First-principles data

Compound	Symmetry	Case	Functional	Remark	Result
monoclinic Co₂Nb₄O₁₃	C2/m	temperature: 1200	PET-MAD corrected by r2SCAN+U, by classical dynamics at 300 K	-	linear expansion coefficient α at room temperature from MD with a DFT-corrected force field 3.8 ×10⁻⁶ K⁻¹
LaY2ScO6	P-1	-	PBE	-	crystallographic density D_x 5.03 g/cc; ΔE vs. competing phases 33 meV atom⁻¹; cohesive energy 7.06 eV per atom
monoclinic Cu₂Li₂Nb₅S₁₀	Cm	spin-unpolarized	r2SCAN+rVV10	-	crystallographic density D_x 4.68 g/cc; cohesive energy 5.25 eV per atom; total density of states (TDOS) at E_F 0.20 per eV per atom
trigonal Au₂Ge₂LaNa	P3̄m1	-	PBE	metallic, and in good metals electrons carry most of the heat	Debye-averaged speed of sound 2.11 km/s; maximum sound velocity over all directions 4.00 km/s; minimum sound velocity over all directions 1.64 km/s; Z_ac (polycrystalline) 31.0 MRayl; Cahill–Watson–Pohl κ_L,min at room temperature 0.50 W/m-K
cubic O₃Rb₈	Pm3̄m	-	HSE06	-	E_g^HSE06 0.15 eV
tetragonal H₅NaTi	P4/n	-	PBE	-	crystallographic density D_x 2.23 g/cc; ΔE vs. competing phases 42 meV atom⁻¹; cohesive energy 2.76 eV per atom
Ra2LaTaO6	C2/m	-	r2SCANh	-	calculated smallest direct gap 4.91 eV; crystallographic density D_x 8.65 g/cc; ΔE vs. competing phases -46 meV atom⁻¹
monoclinic F₈PtSn	C2	-	HSE06	-	calculated band gap 4.4 eV
B6S	R-3m	-	r²SCAN	-	bulk modulus (K) 195 GPa; shear modulus 153 GPa; modulus of elasticity 364 GPa
Ni3MnFe2O8	R-3m	-	r²SCAN	-	heat of formation -1.6 eV per atom
monoclinic AgCoCrF₇	Cc	-	r2SCAN+rVV10	-	maximum local moment m_max 2.98 μB; μ_0M_s 0.00 T; energy advantage of parallel spin alignment over the best alternative arrangement -58 meV per magnetic atom
tetragonal Gd₂Pd₃RhSn₂	P4̄m2	-	PBE	-	K_0 113 GPa
orthorhombic AuLaTe	Pnma	-	HSE06	-	calculated smallest direct gap 0.18 eV
tetragonal Ba₃NiO₄	I4/mmm	-	r2SCAN+U	-	calculated smallest direct gap 0.65 eV
tetragonal O₈RbRe₂Tl	I4̄	-	r2SCAN+rVV10	-	total magnetic moment per atom 0.0 μB/atom
monoclinic NbO₅V	Cm	-	r²SCAN	-	crystallographic density D_x 4.05 g/cc; ΔE vs. competing phases 68 meV atom⁻¹; cohesive energy 6.27 eV per atom